When the (1 0 1) PtTl2Cl4Br2 surface [I4/mmm, #139] (5.7 Å film) is calculated with HSE06, the surface energy is 0.04 J/m².
We ran PET-OMat-S+D3(BJ) (machine-learned potential) on a (1 0 0)-oriented surface of magnesium telluride (MgTe) [P42/mnm, #136] (15.5 Å film) and found that its surface energy is 0.31 J/m².
When the (0001) 9R lithium surface [R-3m, #166] (5.0 Å film) is calculated with r²SCAN+D4 (remark: doubtful: it includes the strain energy of another functional's geometry), the surface energy is 0.53 J/m².
When the (1 1 0) AuSb surface [Fm-3m, #225] (10.0 Å film) is calculated with r2SCAN, the surface energy is 0.69 J/m².
We ran HSE06 on the (1 1 0) CoSrTeO5 surface [C2/c, #15] (10.4 Å film) and found that its surface energy is 0.76 J/m².
We ran HISS on a (1 0 0)-oriented surface of lanthanum vanadate (LaVO4) [P4/nbm, #125] (8.6 Å film) (remark: doubtful: it includes the strain energy of another functional's geometry) and found that its surface energy is 0.48 J/m².
When the (11-20) surface of PdNiAuIn2 [P3m1] (6.6 Å film) is calculated with HISS (remark: doubtful: it includes the strain energy of another functional's geometry), the surface energy is 1.00 J/m².
We ran AM05 on the (10-11) surface of Ni2Se3 [R-3c] (5.0 Å film) (remark: doubtful: it includes the strain energy of another functional's geometry) and found that its surface energy is 0.66 J/m².
When the (1 1 0) Au3Pd2La3 surface [Cmcm, #63] (7.7 Å film) is calculated with PBEsol, the surface energy is 1.19 J/m².
We ran r2SCAN on the (0 0 1) ScGdGe surface [I4/mmm, #139] (15.5 Å film) (remark: doubtful: it includes the strain energy of another functional's geometry) and found that its surface energy is 0.91 J/m².
We ran r2SCAN on the (11-20) Sn2Ag5Pd surface [P3m1, #156] (7.7 Å film) and found that its surface energy is 0.65 J/m².
We ran r2SCAN on the (0 0 1) TiErSi surface [P4/nmm, #129] (7.5 Å film) (remark: doubtful: the cell isn't fully relaxed) and found that its surface energy is 0.70 J/m².
When the (10-10) SnPtY surface [P-62m, #189] (6.4 Å film) is calculated with PET-OMat-S (machine-learned potential), the surface energy is 1.14 J/m².
When the (0 1 0) Ni2CoSe4 surface [C2/m, #12] (5.4 Å film) is calculated with r2SCAN, the surface energy is 0.49 J/m².
When the (001) surface of NiAu6Cu5 [Immm] (17.9 Å film) is calculated with HSE06 (remark: doubtful: it includes the strain energy of another functional's geometry), the surface energy is 1.13 J/m².
When the (11-20) ZrHfSbAs surface [P-6m2, #187] (3.9 Å film) is calculated with PET-OMat-S (machine-learned potential), the surface energy is 0.91 J/m².
We ran MACE-MPA-0 (machine-learned potential) on the (11-20) Hf3ScC2S2 surface [P3m1, #156] (6.7 Å film) and found that its surface energy is 1.91 J/m².
We ran HISS on the (010) surface of Sr2AlGeP [P21/m] (16.9 Å film) (remark: doubtful: it includes the strain energy of another functional's geometry) and found that its surface energy is 0.92 J/m².
When the (1 1 0) TiV2Ag2S6 surface [C2/m, #12] (9.5 Å film) is calculated with PBEsol (remark: doubtful: the cell, or its vacuum, may be too small for this result), the surface energy is 0.48 J/m².
When the (0 0 1) NbRhO4 surface [P2/c, #13] (7.7 Å film) is calculated with MACE-MPA-0 (machine-learned potential), the surface energy is 1.01 J/m².
We ran PBEsol on the (010) surface of La3Ga2Ge4 [C2/m] (8.5 Å film) and found that its surface energy is 0.86 J/m².
When the (1 1 0) Rh3MnZr4 surface [P4/mmm, #123] (9.1 Å film) is calculated with r²SCAN+rVV10 (remark: doubtful: it includes the strain energy of another functional's geometry), the surface energy is 2.02 J/m².
When the (11-20) TiNa2TeO6 surface [R-3, #148] (10.8 Å film) is calculated with N12 (remark: doubtful: it includes the strain energy of another functional's geometry), the surface energy is 0.93 J/m².
We ran PET-OMat-S (machine-learned potential) on the (10-10) surface of wurtzite InN [P63mc] (9.2 Å film) and found that its surface energy is 1.18 J/m².
When the (1 0 0) In3B2PAs4 surface [Imm2, #44] (7.6 Å film) is calculated with PBEsol, the surface energy is 0.43 J/m².
When the (1 1 0) SnCo2Zr2 surface [Cmmm, #65] (11.2 Å film) is calculated with LDA, the surface energy is 2.06 J/m².
When the (0 1 0) ZnBeS2 surface [Cm, #8] (5.4 Å film) is calculated with PET-OMat-S (machine-learned potential), the surface energy is 0.49 J/m².
We ran PBEsol on the (001) surface of TiCoAl [Cmcm] (6.0 Å film) and found that its surface energy is 2.17 J/m².
When the (0 1 0) InPdBa surface [C2/m, #12] (7.1 Å film) is calculated with r²SCAN+SOC (remark: doubtful: it includes the strain energy of another functional's geometry), the surface energy is 0.78 J/m².
We ran MS1 on the (1 0 0) VAgBaTe3 surface [P21/m, #11] (7.8 Å film) (remark: doubtful: it includes the strain energy of another functional's geometry) and found that its surface energy is 0.40 J/m².
When the (1 0 0) Zn2LaMg2 surface [I4/mmm, #139] (6.5 Å film) is calculated with HSE06 (remark: doubtful: it includes the strain energy of another functional's geometry), the surface energy is 0.95 J/m².
When the (0 1 0) TlNa2As surface [P21/m, #11] (4.5 Å film) is calculated with PET-OMat-S (machine-learned potential), the surface energy is 0.28 J/m².